1. Sr2GaNbO6 (space group I4/m), (100) surface, 8.3 Å film: N12 E_vac − E_VBM 5.61 eV
2. HgAsP (11-20) surface (space group P3m1, trigonal), 7.0 Å thick film: mBEEF E_vac − E_VBM 5.02 eV